Calculated properties

According to HSE06, Mo3WO12 in Cm (-2.4% biaxial strain parallel to (001)) has a computed bandgap of 1.86 eV. According to BEEF-vdW, CoGaAl2 in Cmcm has a computed bandgap of 0.00 eV. According to HSE06, TaNb2Mn3 in P4/mmm has a computed bandgap of 0.00 eV. At the AM05 level, LiRh2Ge in Fm-3m shows a computed bandgap of 0.00 eV. At the SCAN level, pyrite iron disulfide (15 GPa) shows a computed bandgap of 1.02 eV. At the MVS level, MgCdZnS3 in P3m1 (-1.2% biaxial strain parallel to (0001)) shows a computed bandgap of 2.81 eV. According to evGW0@r2SCAN, K2Na2SnO4 in C2/m has a computed bandgap of 2.94 eV. According to r2SCAN, TaZrC2 in Pmmn (keeping the TaNbC2 lattice) has a computed bandgap of 0.00 eV. According to WC, VSe (vanadium monoselenide) in P6_3/mmc (uniaxial strain ε = -2% along [0001]) (remark: not the ground state) has a computed bandgap of 0.00 eV. According to GW (G₀W₀@r2SCAN), TlTaF6 in R-3m has a computed bandgap of 9.77 eV. At the r2SCAN level, Rb2Na2ZrS3Se in P1 shows a computed bandgap of 3.37 eV. According to HSE06, BaCdCO3F2 in P6_3/m has a computed bandgap of 5.51 eV. According to RS-DDH, Mg3ZnSi2O8 in Cm (uniaxial strain ε = +2% along [001]) has a computed bandgap of 6.78 eV. At the mBEEF level, Ag5InO4 in P2/m shows a computed bandgap of 0.00 eV. At the ωB97X level, Mg2Hg4SeS5 in Cm shows a computed bandgap of 6.03 eV. At the HSE06 level, RbY2TlS4 in P-6m2 shows a computed bandgap of 2.85 eV. At the DD-RSH-CAM level, KHBr2 in C2/c (on the lattice of KHI2) shows a computed bandgap of 7.79 eV. According to GW (G₀W₀@r2SCAN), HfSSe in P3m1 (-3% biaxial strain in the (0001) plane) has a computed bandgap of 1.12 eV. At the r2SCAN level, Mg3PBrI2 in Pm shows a computed bandgap of 2.79 eV. According to HSE06, Sn2GeSiO8 in Imm2 has a computed bandgap of 3.57 eV. According to HSE06, Rb5AgO2Te in P4/mmm has a computed bandgap of 2.39 eV. At the r2SCAN+D3(BJ) level, In2SMoO8 in Cmmm shows a computed bandgap of 0.65 eV. At the SCAN level, TiRh2Al3 in P4/mmm shows a computed bandgap of 0.00 eV. At the r2SCAN0 level, TiSi2C3 in I-4m2 (uniaxial strain ε = +1.5% along [001]) shows a computed bandgap of 2.51 eV.